crystal & space group & functional & remark & result \\
\hline
Ge$_{2}$RhY & Immm & r²SCAN & - & median-to-maximum ratio of the plasma frequencies along the three principal axes 0.46; flat-surface absorptance averaged over the solar spectrum 49 %; visible light transmittance of a film 10 nm thick 27 %; −Re(ε)/Im(ε) at a wavelength of 800 nm 0.00; 800 nm reflectivity 48 %; reflectance contrast between polarisations at 800 nm 16 points \\
AlC$_{2}$TaTi$_{2}$ & P6$_{3}$/mmc & r²SCAN & - & median-to-maximum ratio of the plasma frequencies along the three principal axes 0.98; flat-surface absorptance averaged over the solar spectrum 47 %; visible light transmittance of a film 10 nm thick 25 %; −Re(ε)/Im(ε) at a wavelength of 633 nm 0.00; 633 nm reflectivity 51 %; reflectance contrast between polarisations at 633 nm 5 points \\
D03 Ta$_{3}$W & - & r²SCAN & - & median-to-maximum ratio of the plasma frequencies along the three principal axes 1; flat-surface absorptance averaged over the solar spectrum 34 %; visible light transmittance of a film 10 nm thick 30 %; −Re(ε)/Im(ε) at a wavelength of 633 nm 0.02; 633 nm reflectivity 47 %; reflectance contrast between polarisations at 633 nm 0 points \\
La$_{3}$SbSe$_{2}$ & Immm & r²SCAN & - & median-to-maximum ratio of the plasma frequencies along the three principal axes 0.98; flat-surface absorptance averaged over the solar spectrum 58 %; visible light transmittance of a film 10 nm thick 60 %; −Re(ε)/Im(ε) at a wavelength of 633 nm 0.00; 633 nm reflectivity 21 %; reflectance contrast between polarisations at 633 nm 5 points \\
Te$_{2}$V$_{3}$ & I4/mmm & r2SCAN+rVV10 & - & median-to-maximum ratio of the plasma frequencies along the three principal axes 0.98; flat-surface absorptance averaged over the solar spectrum 48 %; visible light transmittance of a film 10 nm thick 22 %; −Re(ε)/Im(ε) at a wavelength of 1550 nm 0.00; 1550 nm reflectivity 56 %; reflectance contrast between polarisations at 1550 nm 22 points \\
C$_{3}$Cr$_{2}$Nb$_{2}$ & C2/m & r²SCAN & - & median-to-maximum ratio of the plasma frequencies along the three principal axes 1; flat-surface absorptance averaged over the solar spectrum 44 %; visible light transmittance of a film 10 nm thick 22 %; −Re(ε)/Im(ε) at a wavelength of 633 nm 0.00; 633 nm reflectivity 53 %; reflectance contrast between polarisations at 633 nm 5 points \\
perovskite strontium chromite & - & r²SCAN & - & median-to-maximum ratio of the plasma frequencies along the three principal axes 0.36; flat-surface absorptance averaged over the solar spectrum 71 %; visible light transmittance of a film 10 nm thick 61 %; −Re(ε)/Im(ε) at a wavelength of 633 nm 0.00; 633 nm reflectivity 21 %; average interband ε$_{2}$ from 800 to 2500 nm 0.8 \\
B$_{4}$Fe$_{2}$V & Immm & r²SCAN & - & median-to-maximum ratio of the plasma frequencies along the three principal axes 0.83; flat-surface absorptance averaged over the solar spectrum 44 %; visible light transmittance of a film 10 nm thick 23 %; −Re(ε)/Im(ε) at a wavelength of 633 nm 0.00; 633 nm reflectivity 53 %; reflectance contrast between polarisations at 633 nm 3 points \\
MAB phase manganese aluminium boride & Cmmm & r²SCAN & - & median-to-maximum ratio of the plasma frequencies along the three principal axes 0.95; flat-surface absorptance averaged over the solar spectrum 48 %; visible light transmittance of a film 10 nm thick 31 %; −Re(ε)/Im(ε) at a wavelength of 532 nm 0.00; 532 nm reflectivity 43 %; reflectance contrast between polarisations at 532 nm 8 points \\
Ta2CrB2 & P4/mbm & r²SCAN & - & median-to-maximum ratio of the plasma frequencies along the three principal axes 0.88; flat-surface absorptance averaged over the solar spectrum 43 %; visible light transmittance of a film 10 nm thick 19.8 %; −Re(ε)/Im(ε) at a wavelength of 555 nm 0.00; 555 nm reflectivity 53 %; reflectance contrast between polarisations at 555 nm 1 points \\
antiperovskite AlCSc$_{3}$ & - & r²SCAN & only rough, in a semimetal & median-to-maximum ratio of the plasma frequencies along the three principal axes 1 \\
TiTa2Mo & Immm & r2SCAN+rVV10 & - & median-to-maximum ratio of the plasma frequencies along the three principal axes 0.80; flat-surface absorptance averaged over the solar spectrum 36 %; visible light transmittance of a film 10 nm thick 26 %; −Re(ε)/Im(ε) at a wavelength of 633 nm 0.27; 633 nm reflectivity 58 %; reflectance contrast between polarisations at 633 nm 6 points \\
Mo$_{3}$Ti$_{5}$ & Pmm2 & r²SCAN & - & median-to-maximum ratio of the plasma frequencies along the three principal axes 0.88; flat-surface absorptance averaged over the solar spectrum 37 %; visible light transmittance of a film 200 nm thick 0.00 %; −Re(ε)/Im(ε) at a wavelength of 555 nm 0.05; 555 nm reflectivity 56 %; reflectance contrast between polarisations at 555 nm 5 points \\
Rh$_{4}$Sc$_{5}$Si$_{6}$ & Immm & r2SCAN+rVV10 & - & median-to-maximum ratio of the plasma frequencies along the three principal axes 0.61; flat-surface absorptance averaged over the solar spectrum 50 %; visible light transmittance of a film 10 nm thick 27 %; −Re(ε)/Im(ε) at a wavelength of 633 nm 0.00; 633 nm reflectivity 42 %; reflectance contrast between polarisations at 633 nm 4 points \\
CoFe$_{6}$Ge & P4/mmm & r²SCAN & - & median-to-maximum ratio of the plasma frequencies along the three principal axes 0.93; flat-surface absorptance averaged over the solar spectrum 37 %; visible light transmittance of a film 10 nm thick 23 %; −Re(ε)/Im(ε) at a wavelength of 633 nm 0.13; 633 nm reflectivity 56 %; reflectance contrast between polarisations at 633 nm 6 points \\
Ga$_{3}$NdPt & I-4m2 & r²SCAN & - & median-to-maximum ratio of the plasma frequencies along the three principal axes 0.94; flat-surface absorptance averaged over the solar spectrum 43 %; visible light transmittance of a film 10 nm thick 28 %; −Re(ε)/Im(ε) at a wavelength of 300 nm 0.04; 300 nm reflectivity 45 %; reflectance contrast between polarisations at 300 nm 1 points \\
Be$_{3}$Pd$_{2}$Rh & P-3m1 & r²SCAN & - & median-to-maximum ratio of the plasma frequencies along the three principal axes 1; flat-surface absorptance averaged over the solar spectrum 41 %; visible light transmittance of a film 10 nm thick 26 %; −Re(ε)/Im(ε) at a wavelength of 633 nm 0.14; 633 nm reflectivity 57 %; reflectance contrast between polarisations at 633 nm 0 points \\
Pb3Sb8 & R-3m & r2SCAN+rVV10 & - & median-to-maximum ratio of the plasma frequencies along the three principal axes 1; flat-surface absorptance averaged over the solar spectrum 25 %; visible light transmittance of a film 10 nm thick 10 %; −Re(ε)/Im(ε) at a wavelength of 633 nm 0.70; 633 nm reflectivity 79 %; reflectance contrast between polarisations at 633 nm 3 points \\
In$_{2}$OY$_{4}$ & I4/mmm & r²SCAN & only rough, in a semimetal & median-to-maximum ratio of the plasma frequencies along the three principal axes 0.92 \\
ScZr2In & P4/mmm & r²SCAN & - & median-to-maximum ratio of the plasma frequencies along the three principal axes 1; flat-surface absorptance averaged over the solar spectrum 39 %; visible light transmittance of a film 200 nm thick 0.00 %; −Re(ε)/Im(ε) at a wavelength of 555 nm 0.31; 555 nm reflectivity 55 %; reflectance contrast between polarisations at 555 nm 2 points \\
InPt$_{2}$Sb & P-6m2 & r2SCAN+rVV10 & - & median-to-maximum ratio of the plasma frequencies along the three principal axes 1; flat-surface absorptance averaged over the solar spectrum 38 %; visible light transmittance of a film 200 nm thick 0.00 %; −Re(ε)/Im(ε) at a wavelength of 555 nm 0.19; 555 nm reflectivity 54 %; reflectance contrast between polarisations at 555 nm 27 points \\
Ru2CrSn & Fm-3m & r²SCAN & only rough, in a semimetal & median-to-maximum ratio of the plasma frequencies along the three principal axes 0.80 \\
Hg$_{8}$Sm$_{3}$ & R-3m & r2SCAN+rVV10 & - & median-to-maximum ratio of the plasma frequencies along the three principal axes 1; flat-surface absorptance averaged over the solar spectrum 36 %; visible light transmittance of a film 10 nm thick 20 %; −Re(ε)/Im(ε) at a wavelength of 633 nm 0.27; 633 nm reflectivity 62 %; reflectance contrast between polarisations at 633 nm 6 points \\
Nb3MoSe2S6 & Imm2 & r²SCAN & - & median-to-maximum ratio of the plasma frequencies along the three principal axes 0.86; flat-surface absorptance averaged over the solar spectrum 66 %; visible light transmittance of a film 10 nm thick 47 %; −Re(ε)/Im(ε) at a wavelength of 633 nm 0.00; 633 nm reflectivity 31 %; reflectance contrast between polarisations at 633 nm 11 points \\
Te$_{8}$V$_{5}$ & C2/m & r2SCAN+rVV10 & - & median-to-maximum ratio of the plasma frequencies along the three principal axes 0.97; flat-surface absorptance averaged over the solar spectrum 58 %; visible light transmittance of a film 10 nm thick 30 %; −Re(ε)/Im(ε) at a wavelength of 633 nm 0.00; 633 nm reflectivity 40 %; reflectance contrast between polarisations at 633 nm 5 points \\
Ni$_{4}$ZnZr & F-43m & r²SCAN & - & median-to-maximum ratio of the plasma frequencies along the three principal axes 1; flat-surface absorptance averaged over the solar spectrum 37 %; visible light transmittance of a film 10 nm thick 29 %; −Re(ε)/Im(ε) at a wavelength of 800 nm 0.361; 800 nm reflectivity 69 %; reflectance contrast between polarisations at 800 nm 0 points \\
tetragonal Al3 Cu1 Nd1 & I4mm & r²SCAN & - & median-to-maximum ratio of the plasma frequencies along the three principal axes 1; flat-surface absorptance averaged over the solar spectrum 40 %; visible light transmittance of a film 10 nm thick 17.5 %; −Re(ε)/Im(ε) at a wavelength of 555 nm 0.06; 555 nm reflectivity 58 %; reflectance contrast between polarisations at 555 nm 6 points \\
GePtY & Pnma & r²SCAN & - & median-to-maximum ratio of the plasma frequencies along the three principal axes 0.77; flat-surface absorptance averaged over the solar spectrum 50 %; visible light transmittance of a film 10 nm thick 35 %; −Re(ε)/Im(ε) at a wavelength of 633 nm 0.00; 633 nm reflectivity 43 %; reflectance contrast between polarisations at 633 nm 18 points \\
CInNbV & P-3m1 & r²SCAN & - & median-to-maximum ratio of the plasma frequencies along the three principal axes 1; flat-surface absorptance averaged over the solar spectrum 47 %; visible light transmittance of a film 10 nm thick 23 %; −Re(ε)/Im(ε) at a wavelength of 633 nm 0.00; 633 nm reflectivity 49 %; reflectance contrast between polarisations at 633 nm 3 points \\
TiW7 & P4/mmm & r²SCAN & - & median-to-maximum ratio of the plasma frequencies along the three principal axes 0.96; flat-surface absorptance averaged over the solar spectrum 37 %; visible light transmittance of a film 10 nm thick 19 %; −Re(ε)/Im(ε) at a wavelength of 633 nm 0.08; 633 nm reflectivity 59 %; reflectance contrast between polarisations at 633 nm 1 points \\
CaNi$_{5}$ & P6/mmm & r²SCAN & - & median-to-maximum ratio of the plasma frequencies along the three principal axes 0.87; flat-surface absorptance averaged over the solar spectrum 36 %; visible light transmittance of a film 200 nm thick 0.00 %; −Re(ε)/Im(ε) at a wavelength of 555 nm 0.48; 555 nm reflectivity 61 %; reflectance contrast between polarisations at 555 nm 6 points \\
Ni3Te2 & P21/m & r2SCAN+rVV10 & - & median-to-maximum ratio of the plasma frequencies along the three principal axes 0.93; flat-surface absorptance averaged over the solar spectrum 43 %; visible light transmittance of a film 200 nm thick 0.00 %; −Re(ε)/Im(ε) at a wavelength of 555 nm 0.16; 555 nm reflectivity 44 %; reflectance contrast between polarisations at 555 nm 8 points \\